monoclinic MoVNb$_3$C$_5$ in Cm
functional: r2SCAN
density of electronic states g(E) within roughly 0.2 eV on either side of the Fermi level: 0.449 states/eV per atom

tetragonal Pt$_3$Co in P4/mmm
functional: PBEsol
remark: without LO-TO splitting
highest phonon wavenumber at q = 0 (without LO–TO splitting): 254 cm-1

chalcopyrite AgGaS2 in I-42d, +3.6% biaxial strain in the (100) plane, other dimensions held
functional: r2SCAN
effective mass of electrons: 0.17 m_e

cubic YbTlF$_3$ in Pm-3m
functional: DSH
remark: 4f levels left out
computed VBM–CBM gap: 7.2 eV

monoclinic PbBaAs in P2$_1$/m
functional: TM
density of electronic states g(E) within roughly 0.2 eV on either side of the Fermi level: 0.640 states/eV per atom

magnesium chloride (MgCl$_2$), 2D slab, in-plane ε$_{xx}$ = ε$_{yy}$ = -0.5%
functional: PBEsol
valence band maximum below the vacuum level: 8.2 eV

orthorhombic AuCs$_3$Ge$_4$ in Pmmn
functional: PBEsol
enthalpy of formation: -0.3 eV/atom

orthorhombic Ag$_2$CuAu$_9$ in Cmmm, pressurized to 16 GPa
functional: PET-OMat-S (machine-learned potential)
volume: 16 Å³ per atom

Ti2FeIr2CuGa2 in P-4m2, -1% biaxial strain in the (001) plane
functional: PBEsol+DMFT
largest local d moment surviving at long times in the paramagnet: 0.897 μ_B
max. d-shell μ$_{inst}$: 1.879 μ_B
m*/m$_{band}$: 1.794

hexagonal AlCo$_5$ in P-62m, pressurized to 2 GPa
functional: PBEsol
density of electronic states g(E) within roughly 0.2 eV on either side of the Fermi level: 1.272 states/eV per atom
DOS spin polarization near E$_F$: -63.18 %
max. atomic spin moment m$_s$: 1.373 μ_B
magnetocrystalline anisotropy energy (positive for an easy axis): 0.001 meV atom⁻¹
magnetocrystalline anisotropy energy density (positive for an easy axis): 0.013 MJ/m³
atomic orbital magnetic moment (most magnetic element): 0.066 μ_B

triclinic MnSe$_5$F in P1
functional: HSE06
remark: doubtful: it includes the strain energy of another functional's geometry
enthalpy of formation: -0.5 eV/atom

monoclinic AlGaInScAs$_4$ in Pm, pressurized to 2 GPa
functional: GLLB-SC
hole conductivity effective mass (directional harmonic mean): 0.195 m_e

tetragonal ZnNi$_9$As$_2$ in P4/mmm
functional: PBEsol+DMFT
largest local d moment surviving at long times in the paramagnet: 0.202 μ_B
max. d-shell μ$_{inst}$: 1.009 μ_B
m*/m$_{band}$: 1.703

Pd2AuCuSn4 in P-3m1
functional: AM05
computed VBM–CBM gap: 0.0 eV

tetragonal CuFeTa$_2$ in P4/mmm
functional: r2SCAN-L
enthalpy of formation: 0.0 eV/atom

triclinic C$_6$H$_{16}$O$_4$P$_2$ in P-1
functional: HSE06+BSE
E$_b$^exc of the direct-exciton ground state: 0.984 eV
E$_{opt}$ (first bright exciton): 4.407 eV
n(589 nm) with excitonic effects: 1.809